crystal & system & theory & remark & result \\
\hline
interstitial H near the GeO$_{2}$/Ge(001) interface & 0.3 Å into the amorphous GeO2 from interface 2, bonded to 1 O at charge +1, bonded to 1 Ge at charge -1 & hybrid DFT (HSE06) & one site in one model; its rebonding leaves an atom further out short of a bond & integrated spin density in charge state -1 0.00 Bohr magnetons; length of the shortest bond formed by the H atom, with Ge, charge state -1 1.528 Å; partial charge of the hydrogen atom from intrinsic atomic orbitals, charge state -1 -0.04 e \\
Si_Al substitutional at a three-N-backed Al dangling-bond site near a Si$_{3}$N$_{4}$/polar-face Al$_{0.25}$Ga$_{0.75}$N interface & 0.7 Å into the Al0.25Ga0.75N from interface 1, the metal face, (0001), of Al0.25Ga0.75N against Si3N4 & hybrid DFT (HSE06) & one site in one model & integrated spin density in charge state 0 0.00 Bohr magnetons; length of the shortest bond formed by the Si atom, with N, charge state 0 1.899 Å; partial charge of the silicon atom from intrinsic atomic orbitals, charge state 0 0.66 e \\
N vacancy with added H near the interface of Si$_{3}$N$_{4}$ on the polar faces of GaN & 3.9 Å into the GaN from interface 1, the Ga face, (0001), of GaN against Si3N4 & hybrid DFT (HSE06) & one site in one model & integrated spin density in charge state 0 0.00 Bohr magnetons; length of the shortest bond formed by the H atom, with Ga, charge state 0 1.563 Å; partial charge of the hydrogen atom from intrinsic atomic orbitals, charge state 0 -0.17 e \\
V_C near the nitrided SiO$_{2}$/4H-SiC interface on the polar faces & 3.8 Å into the 4H-SiC from interface 1, the Si face, (0001), of 4H-SiC against nitrided SiO2, at a site bonded to 4 Si & hybrid DFT (HSE06) & one site in one model & integrated spin density in charge state -2 0.00 Bohr magnetons; shortest Si–Si internuclear distance across the vacancy with defect charge q = -2 2.40 Å \\
interstitial H near the interface of HfO2 on In-terminated InAs(001) & 7.1 Å into the InAs from interface 2, the lower cation-terminated (001) face of InAs against HfO2, bonded to 1 As at charge +1, bonded to 1 In at charge -1 & hybrid DFT (HSE06) & one site in one model; its depth differs with its charge & integrated spin density in charge state +1 0.00 Bohr magnetons; length of the shortest bond formed by the H atom, with As, charge state +1 1.529 Å; partial charge of the hydrogen atom from intrinsic atomic orbitals, charge state +1 -0.05 e \\
O vacancy with added 2 H near the interface of SiO2 on Si(001) (model 3) & 5.6 Å into the amorphous SiO2 from interface 1 & hybrid DFT (HSE06) & one site in one model; the passivant doesn't stay bonded at the defect; its depth differs with its charge & integrated spin density in charge state +2 0.00 Bohr magnetons \\
W-substitutional Ca in freestanding ML 2H-WS$_{2}$ & - & hybrid DFT (HSE06) & the spin is unsure; such sites, shapes and spins missed their lab check & total spin moment, charge state 0 2 Bohr magnetons \\
Si dangling bond (backed by two O and one Si) with added CH3 near the interface of SiO2 on Si0.75Ge0.25(110) strained to Si & 1.4 Å into the amorphous SiO2 from interface 1 & hybrid DFT (HSE06) & one site in one model & integrated spin density in charge state 0 0.00 Bohr magnetons \\
oxygen interstitial close to the amorphous HfO$_{2}$/amorphous In$_{2}$O$_{3}$ interface & 1.4 Å into the amorphous In2O3 from interface 1, bonded to 2 In + 1 O at charge +2, bonded to 4 In at charge -2 & hybrid DFT (HSE06) & one site in one model & integrated spin density in charge state 0 0.00 Bohr magnetons; length of the shortest bond formed by the O atom, with O, in the 0 charge state 1.451 Å; partial charge of the oxygen atom from intrinsic atomic orbitals, charge state 0 -0.45 e \\
interstitial H near the interface of Al2O3 on Ge(001) & 2.2 Å into the amorphous Al2O3 from interface 2, the lower (001) face of Ge against Al2O3, bonded to 1 O at charge +1, bonded to 1 O at charge -1 & hybrid DFT (HSE06) & one site in one model; the H stays a proton, with its electrons on the stack's own atoms & integrated spin density in charge state 0 1 Bohr magnetons; length of the shortest bond formed by the H atom, with O, charge state 0 0.978 Å; partial charge of the hydrogen atom from intrinsic atomic orbitals, charge state 0 0.40 e; max. Hirshfeld spin per atom (Ge, q = 0) 0.32 Bohr magnetons \\
interstitial H near the interface of Al2O3 on cation-terminated In0.5Ga0.5As(001) & 5.1 Å into the amorphous Al2O3 from interface 1, the upper cation-terminated (001) face of In0.5Ga0.5As against Al2O3, bonded to 1 O at charge +1, bonded to 2 Al at charge -1 & hybrid DFT (HSE06) & one site in one model & integrated spin density in charge state +1 0.00 Bohr magnetons; length of the shortest bond formed by the H atom, with O, charge state +1 0.961 Å; partial charge of the hydrogen atom from intrinsic atomic orbitals, charge state +1 0.38 e \\
O interstitial near the o-Hf$_{0.5}$Zr$_{0.5}$O$_{2}$(100)/a-Al$_{2}$O$_{3}$ interface & 0.6 Å into the orthorhombic Hf0.5Zr0.5O2 from interface 1, bonded to 1 Al + 1 Hf + 1 O + 1 Zr at charge +2, bonded to 1 Al + 1 Hf + 1 Zr at charge -2 & hybrid DFT (HSE06) & one site in one model; the defect moves or rebonds away from this site & integrated spin density in charge state -2 0.00 Bohr magnetons; length of the shortest bond formed by the O atom, with Al, charge state -2 1.817 Å; partial charge of the oxygen atom from intrinsic atomic orbitals, charge state -2 -0.79 e \\
oxygen interstitial close to the amorphous HfO$_{2}$/amorphous Al$_{2}$O$_{3}$ interface & 5.5 Å into the amorphous Al2O3 from interface 1, bonded to 1 Al + 1 O at charge +1, bonded to 3 Al at charge -2 & hybrid DFT (HSE06) & one site in one model & integrated spin density in charge state -1 1 Bohr magnetons; length of the shortest bond formed by the O atom, with Al, charge state -1 1.775 Å; partial charge of the oxygen atom from intrinsic atomic orbitals, charge state -1 -0.77 e; max. Hirshfeld spin per atom (O, q = -1) 0.64 Bohr magnetons \\
interstitial H near the HfSiO$_{4}$/Si(001) interface & 4.1 Å into the amorphous HfSiO4 from interface 2, the lower (001) face of Si against HfSiO4, bonded to 1 O at charge +1, bonded to 1 Hf + 1 Si at charge -1 & hybrid DFT (HSE06) & one site in one model & integrated spin density in charge state -1 0.00 Bohr magnetons; length of the shortest bond formed by the H atom, with Si, charge state -1 1.482 Å; partial charge of the hydrogen atom from intrinsic atomic orbitals, charge state -1 -0.22 e \\
interstitial germanium near the interface of a HfO$_{2}$/SiO$_{2}$ stack on Si$_{0.75}$Ge$_{0.25}$(001) strained to the Si lattice & 0.3 Å into the Si0.75Ge0.25 from interface 4, the lower (001) face of Si0.75Ge0.25 against SiO2, bonded to 3 Ge + 2 Si at charge +2, bonded to 1 Ge + 1 H + 1 Si at charge -1 & hybrid DFT (HSE06) & one site in one model & integrated spin density in charge state +1 1 Bohr magnetons; length of the shortest bond formed by the Ge atom, with Si, charge state +1 2.639 Å; partial charge of the germanium atom from intrinsic atomic orbitals, charge state +1 0.16 e; max. Hirshfeld spin per atom (Ge, q = +1) 0.46 Bohr magnetons \\
Fe_Ga + H near the interface of amorphous HfO$_{2}$ on amorphous InGaZnO$_{4}$ & 2.9 Å into the amorphous InGaZnO4 from interface 1 & hybrid DFT (HSE06) & one site in one model & integrated spin density in charge state +2 4 Bohr magnetons; max. Hirshfeld spin per atom (Fe, q = +2) 3.42 Bohr magnetons \\
an N vacancy near the interface of pseudomorphic Al0.5Ga0.5N on GaN(0001) & 6.1 Å into the GaN from interface 2, the N face, (000-1), of GaN against Al0.5Ga0.5N, at a site bonded to 4 Ga & hybrid DFT (HSE06) & one site in one model & integrated spin density in charge state +3 0.00 Bohr magnetons; shortest Ga–Ga internuclear distance across the vacancy with defect charge q = +3 3.87 Å \\
one O atom on free-standing graphene with a divacancy whose 4 rim atoms each carry one H & at the transition state for passing through & r²SCAN+rVV10 & - & net magnetic moment 0.00 Bohr magnetons \\
hydrogen interstitial near the interface between monoclinic ZrO$_{2}$(001) and amorphous SiO$_{2}$ & 0.7 Å into the amorphous SiO2 from interface 1, bonded to 1 O at charge +1, bonded to 1 Si at charge -1 & hybrid DFT (HSE06) & one site in one model; its depth differs with its charge & integrated spin density in charge state +1 0.00 Bohr magnetons; length of the shortest bond formed by the H atom, with O, charge state +1 0.962 Å; partial charge of the hydrogen atom from intrinsic atomic orbitals, charge state +1 0.41 e \\
scandium on the hafnium site near the interface of a-HfO$_{2}$ on a-InGaZn$_{4}$O$_{7}$ & 0.7 Å into the amorphous HfO2 from interface 1, at a site bonded to 5 O & hybrid DFT (HSE06) & one site in one model & integrated spin density in charge state 0 1 Bohr magnetons; length of the shortest bond formed by the Sc atom, with O, charge state 0 1.982 Å; partial charge of the scandium atom from intrinsic atomic orbitals, charge state 0 1.33 e; max. Hirshfeld spin per atom (O, q = 0) 0.64 Bohr magnetons \\
an O vacancy with added S near the interface of Al2O3 on GaN(0001) & 0.8 Å into the amorphous Al2O3 from interface 1, the Ga face, (0001), of GaN against Al2O3 & hybrid DFT (HSE06) & one site in one model & integrated spin density in charge state +1 1 Bohr magnetons; length of the shortest bond formed by the S atom, with Ga, charge state +1 2.234 Å; partial charge of the sulfur atom from intrinsic atomic orbitals, charge state +1 -0.04 e; max. Hirshfeld spin per atom (S, q = +1) 0.57 Bohr magnetons \\
interstitial C near the interface of SiO2 on Si3N4 & 1.3 Å into the amorphous SiO2 from interface 2, bonded to 1 N + 1 O + 1 Si at charge +2, bonded to 1 O + 2 Si at charge -2 & hybrid DFT (HSE06) & one site in one model & integrated spin density in charge state -1 1 Bohr magnetons; length of the shortest bond formed by the C atom, with O, charge state -1 1.355 Å; partial charge of the carbon atom from intrinsic atomic orbitals, charge state -1 -0.46 e; max. Hirshfeld spin per atom (C, q = -1) 0.56 Bohr magnetons \\
As vacancy in the interfacial region of pseudomorphic In$_{0.5}$Al$_{0.5}$As on In$_{0.5}$Ga$_{0.5}$As(001) & 8.1 Å into the In0.5Al0.5As from interface 2, at a site bonded to 2 Al + 2 In & hybrid DFT (HSE06) & one site in one model & integrated spin density in charge state -2 1 Bohr magnetons; shortest distance between neighboring atoms across the vacancy, Al-In, charge state -2 2.73 Å; max. Hirshfeld spin per atom (Al, q = -2) 0.19 Bohr magnetons \\
defect-free freestanding graphene with one Si atom on it & at the transition state for passing through & r²SCAN+rVV10 & bonds of the sheet break open & net magnetic moment 0.00 Bohr magnetons; largest counter-aligned local moment, magnitude within its PAW sphere 0.18 Bohr magnetons; maximum atomic magnetic moment, absolute value integrated over the PAW sphere 0.36 Bohr magnetons \\
interstitial H near the HfO$_{2}$/Ge(001) interface & 0.2 Å into the amorphous HfO2 from interface 1, the upper (001) face of Ge against HfO2, bonded to 1 O at charge +1, bonded to 1 O at charge -1 & hybrid DFT (HSE06) & one site in one model; the H stays a proton, with its electrons on the stack's own atoms & integrated spin density in charge state 0 1 Bohr magnetons; length of the shortest bond formed by the H atom, with O, charge state 0 0.965 Å; partial charge of the hydrogen atom from intrinsic atomic orbitals, charge state 0 0.39 e; max. Hirshfeld spin per atom (Ge, q = 0) 0.21 Bohr magnetons \\
O vacancy near the interface of SiO$_{2}$ on strain-relaxed Si$_{0.5}$Ge$_{0.5}$(001) & 3.1 Å into the amorphous SiO2 from interface 1, at a site bonded to 2 Si & hybrid DFT (HSE06) & one site in one model & integrated spin density in charge state 0 0.00 Bohr magnetons; shortest Si–Si internuclear distance across the vacancy with defect charge q = 0 2.46 Å \\